Compound; Case; Functional; Remark; Infrared intensity (per cell, summed over both in-plane directions) [km/mol]
OH-terminated α-cristobalite SiO₂(101) with 4.9 single Si-OH groups per nm²; "band of the antisymmetric N-C stretch of CH3 bonded to N (mixed with the rock of CH3 bonded to N; one mode per cell) at the reacting site before the step O-Hf(C5H5)(NMe2)(OH)* + H2O → O-Hf(C5H5)(OH)2* + HNMe2 (earlier: HfCp(NMe2)3 binds at O-H and loses NMe2 as HNMe2, then H2O replaces the grafted group's NMe2 with OH, releasing HNMe2), 1.6 nm² cell"; PBEsol; "not checked against measurements; rough, from few k-points"; 36